Calculated properties

Calculations on rhombohedral indium niobium oxide InNbO$_3$ in R$\bar{3}$, no. 148 with HSE06 yield a calculated band gap of 2.24 eV.
Calculations on CaTi3O7 in Pnma (start: r²SCAN) with G0W0 from r²SCAN yield a least direct gap by G0W0 from r2SCAN of 5.76 eV and an excess of the least direct gap over the band gap by G0W0 from r2SCAN of 0.00 eV.
With r2SCAN, we obtain for cubic molybdenum zinc fluoride Mo$_8$Zn$_{56}$F in F$\bar{4}$3m, no. 216 (without spin polarization) a formation energy of -0.03 eV per atom.
Calculations on monoclinic gallium titanium oxide Ga$_4$TiO$_8$ in C2/m, no. 12 with r2SCAN yield a net magnetic moment of 0.00 μB per atom.
Calculations on the (110) surface of orthorhombic ordered Mg$_{0.25}$Zn$_{0.75}$S in Pmn2$_1$, no. 31 with r2SCAN yield an ionization potential of 6.67 eV.
With HSE06, we obtain for orthorhombic barium copper magnesium oxide Ba$_7$Cu$_{24}$MgO$_{32}$ in Fmm2, no. 42 a volume of 14.8 Å³ per atom.
Calculations on the (100) face of gadolinium orthoferrite (GdFeO3) with r2SCAN yield an ionization potential of 5.44 eV.
With QSGW with the vertex, we obtain for rock-salt MgS in Fm-3m a band gap by QSGW with the vertex of 4.96 eV and a least direct gap by QSGW with the vertex of 5.78 eV.